Calculated properties

1. Ti(OMe)4 adsorbed on α-cristobalite SiO2(101) with 2.4 OSiMe3 and 2.4 OH per nm², coverage 0.61 per nm², intact: HSE06-D3//r2SCAN+rVV10 (remark: not checked against measurements; one of several forms of this termination; counts from the monomer, though the vapour can be largely dimers) binding energy to the surface (negative if bound) -0.95 eV